First-principles data

compound; case; theory; remark; energy required for removal at the least strongly held site found, any ligands being taken from the surface [eV]
initially bare m-HfO₂(1̄11) at an oxygen replacement density of 3.1 nm⁻², with 2 F taking the place of each O; removal of one surface atom as HfF4(g), 1.31 nm² supercell; HSE06//r²SCAN+rVV10; "not checked against measurements; an upper bound"; 5.45
reconstructed hydroxylated (0001) surface of hexagonal La₂O₃, carrying OH groups, following adsorption of 6.7 HF per nm²; removal of one surface atom as LaF3(g), 1.20 nm² supercell; RPBE//r²SCAN+rVV10; "not checked against measurements; a rebuilt layer, which a real surface needn't reach; an upper bound"; 3.01